a-InGaZnO4 (6.9 OH/nm²), surface Ga atom (bonded to 3 O, and to C of the adsorbate; 2.0 Å below the adsorbate-free surface's top heavy atom) beside reacted AlEt3 (split into C4H10Al (on O) and C2H5 (on Ga)), areal coverage of 0.86 per square nanometer by r²SCAN+rVV10 (remark: one small patch, and a learned potential made the glass; the surface is metastable, as it has a lower form; other products may be lower) -> smallest bonded Ga–O distance 1.86 Å, d_max(Ga–O) 1.92 Å, gallium–carbon bond distance to the adsorbate 1.97 Å